DFT results

At the r2SCAN+rVV10 level, In_4 cluster on the hydroxylated (-111) surface of monoclinic HfO2 with 2.3 nm⁻² terminal OH and 2.3 nm⁻² bridging OH (lowest flat-lying form) shows a shortest intracluster In–In distance of 2.85 Å, a shortest bond length to surface O of 2.43 Å, a net Bader charge of the cluster of 0.72 e, a sum of the Hirshfeld spin moments of the cluster atoms of 0.0 Bohr magnetons and an E_adh, frozen free-cluster reference (positive = bound) of 3.08 eV.
According to r2SCAN+rVV10, an O atom (bonded to C, and to Ga of the surface; one of 2 alike) of intact adsorbed CO2 on bare GaN(10-10) (coverage 1.01 per nm²) has a r(O-C) of 1.29 Å, a length of the O-Ga bond to the substrate of 2.08 Å and a height above the topmost non-hydrogen atom of the adsorbate-free surface of 1.8 Å.
According to rev-vdW-DF2, bulkward diffusion of Si at ε-TaN(10-11) (N termination) (1.2 Si atoms/nm², from its most stable site on the surface to that 2.15 to 4.3 Å deep) (remark: not checked against measurements; the saddle leads to a state with a displaced host atom) has an Ea (overall, without ZPE) of 8.52 eV, a ΔE_ZPE (transition state minus initial state) of 0.02 eV and a prefactor of the rate constant at 300 °C of 1.8e+12 s⁻¹.
According to r2SCAN on HSE06 geometries, a complex of an oxygen dopant on a carbon site and a titanium dopant on a silicon site in 4H-silicon carbide (4H polytype, charge -1, spin 1/2, on the hexagonal site of C and the quasi-cubic site of Si, about Cs symmetry, nucleus: Ti with 1 O at 2.04 Å, 3 C at 2.07 to 2.30 Å and 1 Si at 2.61 Å, part of the defect and with the most spin) (remark: transition-metal guests' couplings missed their lab check; the orbital term is left out, and may be large; in a test radical the isotropic part was over 25% off the all-electron value) has a ⁴⁷Ti anisotropic hyperfine coupling b (A∥ = a + 2b) of 9.88 MHz.
At the rev-vdW-DF2 level, W in place of one Ti atom 5.1 Å below the Si/Ti-terminated TiSi(210) surface (axes b < c < a) shows a signed vertical distance of W above the clean slab's top atoms of -5.15 Å, an off-site displacement of W of 0.02 Å, a d_min(W–Si) of 2.54 Å, a d_min(W–Ti) of 3.18 Å, a Bader effective charge of W of 0.11 e and a maximum host-atom displacement of 0.05 Å.
At the LAK with a full core hole on r2SCAN geometries level, an O atom (neighbours Ga at 1.80 Å (which has 4 O), Ga at 1.85 Å (4 O), In at 2.24 Å (6 O); 1.92 Å from the defect) at an O vacancy (charge +2; the missing O was bonded to 3 Ga; nearest metals Ga at 2.2 Å, Ga at 2.5 Å, Ga at 2.6 Å, Ga at 2.8 Å and Ga at 3.1 Å) in amorphous In-Ga oxide (In:Ga = 2:1) (1 eV broadening, energy scale calibrated to ZnO's measured peak) (remark: not checked against measurements; a learned potential made the glass; the structure isn't a minimum in HSE06) shows a σ_peak (O K-edge absorption, 1st of 4 peaks) of 1.15 Mb, an O K-edge absorption cross section at the 2nd of 4 peaks of 0.69 Mb, a maximum cross-section of the 3rd of 4 peaks in the O K-edge absorption spectrum of 0.45 Mb and an O K-edge XAS intensity at the top of peak 4 of 4 (as a cross section) of 0.45 Mb.
At the DFT (r2SCAN) level, a lanthanum dopant on a tungsten site in WN (tungsten mononitride) (Pm-3m) (remark: not checked against measurements) shows a La impurity formation energy, referenced to bulk La and bulk W of 4.18 eV.
At the one-shot HSE06 on r2SCAN+rVV10 orbitals and geometries level, a free-standing (111) film of 5 cation layers cut from polar orthorhombic (Pca21) Hf0.5Zr0.5O2 (polar axis c, Hf and Zr in alternate planes, with 4 × (O added as a peroxide) on each face per 45 Å² cell) (remark: not checked against measurements) shows an ionisation potential shift relative to the clean slab (measured from the bulk valence band maximum, averaged over the two faces) of 0.75 eV.